At the AMSET without the carriers' screening of phonons (r2SCAN's bands fitted to HSE06's, with spin-orbit coupling) level, ZnSb2 [No. 14] (temperature: 600, bands: hse06, carriers: electrons, doping: 19) shows a polar optical phonon scattering rate of electrons in the pure crystal at 600 K of 16.0 per ps and a S (AMSET, ne = 10¹⁹ cm⁻³, T = 600 K) of -321 μV K⁻¹.

At the AMSET without the carriers' screening of phonons (r2SCAN's bands fitted to HSE06's, with spin-orbit coupling) level, CuAuAl2Te4 [No. 82] (temperature: 600, bands: hse06, carriers: electrons, doping: 19) shows a polar optical phonon scattering rate of electrons in the pure crystal at 600 K of 29.1 per ps and a S (AMSET, ne = 10¹⁹ cm⁻³, T = 600 K) of -148 μV K⁻¹.